First-principles data

When La2Ni3ZnSb4 (lanthanum nickel zinc antimonide) [No. 115] is calculated with PET-OMat-S (machine-learned potential) (remark: without LO-TO splitting), the highest zone-center phonon is 222 cm-1.

We ran SevenNet-0 (machine-learned potential) on Cu2InBTe4 [I-4] (remark: without LO-TO splitting) and found that its highest zone-center phonon is 466 cm-1.

We ran PET-OMat-S (machine-learned potential) on intermetallic V4Fe5Ga [No. 123] (remark: without LO-TO splitting) and found that its highest zone-center phonon is 318 cm-1.

When CoNi12Au3 [P4/mmm] is calculated with EAM (force field) (remark: without LO-TO splitting), the highest zone-center phonon is 284 cm-1.

When intermetallic TiCo6Pt5 [No. 65] is calculated with PBEsol (remark: without LO-TO splitting), the highest zone-center phonon is 263 cm-1.

When GaB2NP2 [P3m1] is calculated with PBEsol (remark: without LO-TO splitting), the highest zone-center phonon is 919 cm-1.

We ran PET-OMat-S (machine-learned potential) on Zr12ScAl5N6 (zirconium scandium aluminum nitride) [No. 189] (remark: without LO-TO splitting) and found that its highest zone-center phonon is 510 cm-1.

We ran SevenNet-l3i5 (machine-learned potential) on intermetallic TmCd3 [No. 221] (remark: without LO-TO splitting) and found that its highest zone-center phonon is 100 cm-1.